Pt4GeSi3 (space group Cm), +6.75% shear strain between [100] and [001]; PBEsol; mean nearest-neighbour (NN) spacing: 2.418 Å; distance from germanium to the closest atom in its first coordination shell: 2.407 Å; longest Ge bond length in the first coordination shell: 2.925 Å
GaAl2N3 (space group #21), (100) biaxial strain, ε∥ = +3%, ε⊥ = 0; r2SCAN; mean nearest-neighbour (NN) spacing: 1.938 Å; distance from nitrogen to the closest atom in its first coordination shell: 1.925 Å; longest N bond length in the first coordination shell: 1.992 Å